C16H10HgN4O2 (P-1), at 4.5 GPa by rVV10 → hole eff. mass (directional harmonic avg.) 1.197 mₑ
tetragonal AlAgGeO₄ (I4̄) by PBEsol → hole eff. mass (directional harmonic avg.) 3.094 mₑ
trigonal Zr₂HfS₂Se₄ (P3m1) by LDA (remark: doubtful: the gap is so narrow that the bands may be inverted) → hole eff. mass (directional harmonic avg.) 0.244 mₑ
monoclinic C₃H₉ClSi (P2₁/m) by r²SCAN+D3(BJ) (remark: doubtful) → hole eff. mass (directional harmonic avg.) 2.035 mₑ
triclinic AlSbSSe₃ (P1) by HISS+SOC (remark: doubtful) → hole eff. mass (directional harmonic avg.) 0.612 mₑ
triclinic SiO₂ (P1), uniaxial strain ε = +2% along [100] by PBEsol (remark: doubtful: it relaxed to a cell whose proportions differ from the given one's by over 8%) → hole eff. mass (directional harmonic avg.) 4.563 mₑ, ΔE vs. the undeformed cell 2.214 meV per atom, applied uniaxial stress (σ > 0 for tension) 2.153 GPa
monoclinic CH₃F (P2₁/c), at a pressure of 2 GPa by r²SCAN+D3(BJ) (remark: doubtful: the cells may differ in a second way, such as a distortion that only some of them made, so their differences needn't come from the stated change) → hole eff. mass (directional harmonic avg.) 2.049 mₑ
trigonal Cd₂BeSe₂Te (P3m1), constrained to the BeZn₂Se₂Te lattice by r2SCAN → hole eff. mass (directional harmonic avg.) 0.303 mₑ
monoclinic Pt₃SnS₈ (C2/m) by LDA (remark: doubtful) → hole eff. mass (directional harmonic avg.) 0.947 mₑ
cubic WZnCa₂O₆ (Fm3̄m) by r2SCAN (remark: doubtful) → hole eff. mass (directional harmonic avg.) 0.670 mₑ
trigonal Hg₂Pb₂SSe₃ (P3m1) by PBEsol → hole eff. mass (directional harmonic avg.) 0.513 mₑ
rhombohedral Sr₂AsI (R3̄m) by PBEsol → hole eff. mass (directional harmonic avg.) 0.571 mₑ, Voigt–Reuss–Hill shear modulus 18.08 GPa, E_VRH 45.01 GPa, second-order elastic constant C11 59.15 GPa, second-order elastic constant C12 17.00 GPa
trigonal Pt₃NiO₈ (P3̄m1), (0001) biaxial strain, ε_∥ = +2.25%, ε_⊥ = 0 by r2SCAN → hole eff. mass (directional harmonic avg.) 2.705 mₑ
orthorhombic Sr₄SeTe₃ (Cmmm), uniaxial strain ε = +2.4% along [100] by r2SCAN → hole eff. mass (directional harmonic avg.) 0.421 mₑ, ΔE vs. the undeformed cell 3.166 meV per atom, applied uniaxial stress (σ > 0 for tension) 1.214 GPa
orthorhombic HgZnCdMgTe₄ (Pmm2), uniaxial strain ε = +1% along [010] by mBJ → hole eff. mass (directional harmonic avg.) 0.340 mₑ
orthorhombic C₃H₂₀N₄S₁₀ (Fmm2) by HSE06+D3(BJ) (remark: doubtful) → hole eff. mass (directional harmonic avg.) 4.656 mₑ